Simulation summary

Within r2SCAN, Sn2Cu6Sr (P4/mmm) is found to have a mean Bader charge (Sr) of 1.37 e, a mean Bader charge (Cu) of -0.09 e and a mean Bader charge (Sn) of -0.41 e. Within r2SCAN+U, Na2CeYF8 (I-4m2) is found to have a mean Bader charge (Na) of 0.91 e, a mean Bader charge (Ce) of 2.35 e, a mean Bader charge (Y) of 2.41 e and a mean Bader charge (F) of -0.82 e. Within r2SCAN, ZnPd2Y6 (Immm) is found to have a mean Bader charge (Y) of 1.11 e, a mean Bader charge (Pd) of -2.20 e and a mean Bader charge (Zn) of -2.24 e. Within r2SCAN, La3RhAu2 (C2/m) is found to have a mean Bader charge (La) of 1.47 e, a mean Bader charge (Rh) of -1.71 e and a mean Bader charge (Au) of -1.35 e. Within r2SCAN+U, CsMnC2O6 (P-1) is found to have a mean Bader charge (Cs) of 0.91 e, a mean Bader charge (Mn) of 1.93 e, a mean Bader charge (C) of 2.37 e and a mean Bader charge (O) of -1.26 e. PbAu2F8 (I422) was studied in r2SCAN, where its mean Bader charge (Pb) equals 1.70 e, its mean Bader charge (Au) equals 1.55 e and its mean Bader charge (F) equals -0.60 e. Sn4Cu9Sr (I4/mcm) was studied in r2SCAN, where its mean Bader charge (Sr) equals 1.41 e, its mean Bader charge (Cu) equals -0.17 e and its mean Bader charge (Sn) equals 0.02 e. Within r2SCAN, ZrHfSb (P4/nmm) is found to have a mean Bader charge (Hf) of 0.61 e, a mean Bader charge (Zr) of 1.22 e and a mean Bader charge (Sb) of -1.83 e. RuMn2N (R3m) was studied in r2SCAN, where its mean Bader charge (Mn) equals 1.01 e, its mean Bader charge (Ru) equals -0.53 e and its mean Bader charge (N) equals -1.49 e. ReLu2B6 (Pbam) was studied in r2SCAN, where its mean Bader charge (Lu) equals 1.69 e, its mean Bader charge (Re) equals 0.22 e and its mean Bader charge (B) equals -0.60 e. Within r2SCAN+rVV10, Y2H2BrCl3 (P3m1) is found to have a mean Bader charge (Y) of 2.06 e, a mean Bader charge (H) of -0.63 e, a mean Bader charge (Br) of -0.67 e and a mean Bader charge (Cl) of -0.73 e. Within r2SCAN+rVV10, AlTe (C2/m) is found to have a mean Bader charge (Te) of -1.34 e. V2NbRbO8 (Pnma) was studied in r2SCAN, where its mean Bader charge (Rb) equals 0.91 e, its mean Bader charge (Nb) equals 2.96 e, its mean Bader charge (V) equals 2.28 e and its mean Bader charge (O) equals -1.05 e. Within r2SCAN+rVV10, LaTiTe3 (C2/m) is found to have a mean Bader charge (La) of 1.64 e, a mean Bader charge (Ti) of 1.43 e and a mean Bader charge (Te) of -1.02 e. Within r2SCAN+rVV10, Mo3WSe2S6 (P3m1) is found to have a mean Bader charge (W) of 1.47 e, a mean Bader charge (Mo) of 1.22 e, a mean Bader charge (Se) of -0.50 e and a mean Bader charge (S) of -0.69 e. HgFrSbTe3 (P21/m) was studied in r2SCAN+rVV10, where its mean Bader charge (Fr) equals 0.78 e, its mean Bader charge (Hg) equals 0.12 e, its mean Bader charge (Sb) equals 0.69 e and its mean Bader charge (Te) equals -0.53 e. Y3In3TiS8 (R-3m) was studied in r2SCAN+rVV10, where its mean Bader charge (Y) equals 1.99 e, its mean Bader charge (In) equals 0.75 e, its mean Bader charge (Ti) equals 1.87 e and its mean Bader charge (S) equals -1.26 e. Within r2SCAN, Ga3Au4CuCa2 (P-4m2) is found to have a mean Bader charge (Ca) of 1.48 e, a mean Bader charge (Cu) of 0.07 e, a mean Bader charge (Au) of -1.04 e and a mean Bader charge (Ga) of 0.37 e. Ti4GeSiC2 (P-6m2) was studied in r2SCAN, where its mean Bader charge (Ti) equals 1.54 e, its mean Bader charge (Ge) equals -1.02 e, its mean Bader charge (Si) equals -1.08 e and its mean Bader charge (C) equals -2.02 e. Within r2SCAN, RaAl2Sb2O7 (R32) is found to have a mean Bader charge (Ra) of 1.74 e, a mean Bader charge (Al) of 2.56 e, a mean Bader charge (Sb) of 1.86 e and a mean Bader charge (O) of -1.51 e. ZnPdHf (P-62m) was studied in r2SCAN, where its mean Bader charge (Hf) equals 1.68 e, its mean Bader charge (Pd) equals -1.49 e and its mean Bader charge (Zn) equals -0.19 e. Within r2SCAN, MgSc2S (R3m) is found to have a mean Bader charge (Sc) of 1.19 e, a mean Bader charge (Mg) of -0.57 e and a mean Bader charge (S) of -1.81 e. Within r2SCAN, AuZrGe2 (P4/nmm) is found to have a mean Bader charge (Zr) of 1.54 e, a mean Bader charge (Au) of -0.52 e and a mean Bader charge (Ge) of -0.51 e. Within r2SCAN, VMgCsO4 (P21/m) is found to have a mean Bader charge (Cs) of 0.90 e, a mean Bader charge (Mg) of 1.76 e, a mean Bader charge (V) of 2.25 e and a mean Bader charge (O) of -1.23 e.